DFT results

Compound, Space group, System, Functional, Remark, Result
reaction 3/2 [RhCl(CO)2]2(g) + 11/6 Si3H8(g) → Rh3Si4(s) + 3/2 SiCl2(g) + 6 CO(g) + 22/3 H2(g), -, -, r²SCAN+rVV10//rev-vdW-DF2, "this method missed its lab check, putting depositions too far uphill", electronic reaction energy -0.85 eV; reaction free energy with each gas at 1 bar (200 °C) -8.12 eV; reaction free energy with each gas at 1 bar (300 °C) -9.48 eV; reaction free energy with each gas at 1 bar (400 °C) -10.84 eV
conversion of aqueous [Co(H₂O)₆]²⁺ to [Co(NO₂)(H₂O)₄]⁺ with uptake of one NO₂⁻ and loss of 2 H₂O, -, "ligand, in any protonation state: nitrite", LC-ωPBE-D3(BJ)/SMD//B3LYP-D4 with no outer waters, the same calculation in ωB97M-V/SMD missed its lab check; the method's mean absolute error on like measurements is 8.8 log units, log10 of the binding constant at 25 °C 4.8
gas-phase dissociative ionization e⁻ + GaMeEt → GaEt⁺ + CH3 + 2 e⁻, -, -, ωB97M-V//ωB97X-D3(BJ), not checked against measurements, thermochemical threshold energy at 0 K 8.81 eV
"free-standing Hf₀.₅Zr₀.₅O₂ slab (parent phase: antipolar orthorhombic Pbca, orientation: (010), cation layers: 4)", -, "pristine surface, alternating planes of hafnium and zirconium, indexed using lattice parameters 10.0, 5.2 and 5.1 Å", r²SCAN+rVV10, this method missed its lab check, "change from the bulk in the spacing between cation layers 1 and 2 (counted from the surface, mean of both faces) -4.5 %; change from the bulk in the spacing between cation layers 2 and 3 (counted from the surface, mean of both faces) 1.1 %"
hexagonal wurtzite AlN(0001) slab between the O-terminated (100) surfaces of two IrO₂ electrodes shorted together, -, "8 cation planes thick, rutile IrO2 strained to fit the film, single domain, at the interface that the polarization points away from", r²SCAN+rVV10, not checked against measurements; an electrode reconstructed; an interface reacted, areal density of contacts from the film's N to the electrode's O 1.2 per nm²; shortest length of contacts from the film's N to the electrode's O 1.49 Å; mean length of contacts from the film's N to the electrode's O 1.49 Å; areal density of contacts from the film's Al to the electrode's O 13.2 per nm²; shortest length of contacts from the film's Al to the electrode's O 1.75 Å; mean length of contacts from the film's Al to the electrode's O 1.81 Å
gas-phase reaction between MoO₂Cl₂ and H₂O yielding the addition product MoO(OH)₂Cl₂, -, -, PBE0-D3(BJ)//ωB97X-D3(BJ), not checked against measurements, "activation enthalpy at 298 K (from separated reactants, singlet path) 66.7 kJ/mol"
the gas-phase reaction WF6 + cyclo[OSiH2OSiH2] → W(OSiH2OSiH2F)F5, -, second reactant: a molecular model of a siloxane ring of two Si; surface modeled: silica, CCSD(T)//ωB97X-D3(BJ), not checked against measurements, reaction enthalpy at 298 K -186.6 kJ/mol
Ga₃Rh, "P4₂/mnm, tetragonal", r²SCAN geometry, LAK + Boltzmann transport with a constant mean free path, not checked against measurements, "transverse orbital magnetoresistance Δρ/ρ (averaged over three axes, with field times mean free path at 100 T nm) 2.2 %; transverse orbital magnetoresistance Δρ/ρ (averaged over three axes, with field times mean free path at 1000 T nm) 88 %; longitudinal orbital magnetoresistance Δρ/ρ (averaged over three axes, with field times mean free path at 100 T nm) 0.68 %; longitudinal orbital magnetoresistance Δρ/ρ (averaged over three axes, with field times mean free path at 1000 T nm) 15 %"
gas-phase dissociation MoOCl(NEtMe) → MoCl(NEtMe) + O, -, -, ωB97M-V//ωB97X-D3(BJ), not checked against measurements; a ground state's spin is unsure, bond dissociation energy at 0 K 6.46 eV
amorphous InGaZnO₄ generated with a cooling rate of 3 K/ps, -, "O atom (bonded to 2 In and 1 Ga; 3.29 Å from the defect) at interstitial H (charge -1; as a hydroxyl; nearest metals Ga at 2.4 Å, Ga at 2.4 Å, In at 2.6 Å, In at 2.7 Å and In at 2.9 Å)", r2SCAN meta-GGA, "such values missed their lab check; a learned potential made the glass; metals trap two of the electrons, and in HSE06 such forms are almost never as stable as charge +1", quadrupole coupling C_Q of ¹⁷O 5.49 MHz; field-gradient asymmetry η 0.34
"Se–Xe pair (neutral atoms, isolated)", -, "lowest-lying state found, measured from the free-atom dissociation limit", scalar-relativistic CCSD(T), not checked against measurements, interaction energy (0.8 Å apart) 556.3 eV; interaction energy (0.9 Å apart) 347.7 eV; interaction energy (1 Å apart) 226.4 eV; interaction energy (1.1 Å apart) 152.3 eV; interaction energy (1.2 Å apart) 104.3 eV; interaction energy (1.3 Å apart) 71.69 eV
"one Ag atom on suspended single-layer 1T-HfS₂ with a closest-spaced pair of V_S, one per face", -, -, r²SCAN+rVV10, not checked against measurements, barrier to pass through the sheet from where it lands 1.56 eV
amorphous SiO2 on amorphous InGaZnO4, -, "O vacancy with added H (charge +3; 6.3 Å into the amorphous InGaZnO4 from the interface; nearest its centre are H at 0.0 Å, O at 1.0 Å and O at 1.6 Å) in a stack", PBEsol on HSE06 geometries, atoms' shifts narrowly missed their lab check; one small model of the interface; includes a wider rearrangement of the stack; atoms move off their sites; the passivant doesn't stay bonded at the defect, initial-state O 1s binding-energy shift caused by the defect (one atom 1.0 Å from the defect's centre) 1.49 eV; initial-state O 1s binding-energy shift caused by the defect (one atom 1.6 Å from the defect's centre) 0.84 eV; initial-state Ga 2p binding-energy shift caused by the defect (one atom 2.3 Å from the defect's centre) 0.80 eV; initial-state Zn 2p binding-energy shift caused by the defect (one atom 2.4 Å from the defect's centre) 1.09 eV; initial-state In 3d binding-energy shift caused by the defect (one atom 2.5 Å from the defect's centre) 0.76 eV; initial-state O 1s binding-energy shift caused by the defect (one atom 2.6 Å from the defect's centre) 0.91 eV
CuAl2, I4/mcm, Mg on Cu's site, LAK + defect scattering theory, not checked against measurements, residual resistivity in the dilute limit (averaged over directions) 2.12 μΩ cm per at.%
bare TiN(100), -, "reaction MoO2Cl2 → MoO2Cl* + Cl* at a full inhibitor layer of acetylacetone (enol) (bound by Hacac → C5H7O2* + ½ H2; 3.4 per nm²), 1.78 nm² cell", r²SCAN+rVV10, not checked against measurements, "transition-state energy (relative to the separated reactants) 0.13 eV; shift of the transition-state energy by the inhibitor (inhibited less uninhibited surface, each at its best site) 4.08 eV; reaction energy (from the separated reactants to the adsorbed products) -1.07 eV"
gaseous GaH2(OH2)⁻, -, "in loosely held pieces, anion of: aquadihydridogallium", ωB97M-V//ωB97X-D3(BJ), -, ground-state spin multiplicity 1